Simulation summary

According to GGA-PBE, AlB₃Sb₂As₂ (space group Cmm2) (remark: doubtful: it includes the strain energy of another functional's geometry) has an energy of mixing from AlB3Sb4 and AlB3As4 in the P-43m structure of 45.05 meV/atom.